{"compound": "monoclinic In2TaF8", "space_group": "No. 12", "method": "rVV10", "heat of formation [eV per atom]": -2.7}
{"compound": "rhombohedral SrBaS2O8", "space_group": "No. 148", "method": "DFT-PBEsol", "heat of formation [eV per atom]": -2.3}